DFT results

| Crystal | Space group | System | Theory | Result |
|---|---|---|---|---|
| Ga<sub>4</sub>Al<sub>2</sub>In<sub>2</sub>Te<sub>3</sub>SeS<sub>4</sub> | Cm | - | rev-vdW-DF2 | orientationally averaged effective hole mass (harmonic average) 0.273 m_0; E<sub>mix</sub> (ref. Ga<sub>2</sub>AlInSe<sub>2</sub>S<sub>2</sub> and Ga<sub>2</sub>AlInTe<sub>2</sub>S<sub>2</sub>, both P3m1) 2.749 meV atom⁻¹ |
| MgCo6P4 | P-6m2 | Cl substituting for P (9-fold site), 1 in 12 | BEEF-vdW | substitutional energy 4.9 eV |